Calculated properties

According to PBE+D3(BJ), a sheet of WS2 (two layers, turned 180°, S over S) has an E_vac − E_CBM of 3.8 eV.
According to PBE+D3(BJ), an isolated sheet of Ga2 S1 Se1 (two monolayers stacked with a 180° twist, sulfur above selenium) (remark: doubtful) has an E_vac − E_CBM of 3.7 eV.
According to optB88-vdW, an isolated sheet of indium(II) sulfide (parallel bilayer, S-on-S stacking) has an E_vac − E_CBM of 5.2 eV.
According to r²SCAN, a sheet of WSeTe (remark: doubtful) has an E_vac − E_CBM of 3.9 eV.